Crystal & System & Theory & Bond length H-N (at the defect) [Å] & Distance H···N (to the nearest acceptor that the defect's H faces) [Å] & Mean distance from Be to 3 N neighbours (for the defect's Be) [Å] \\
\hline
2H-AlN & complex formed by a Be-for-Al substitution and interstitial H, charge 0, C3v symmetry & RPBE at r2SCAN's lattice & 1.020 & 2.424 & 1.714 \\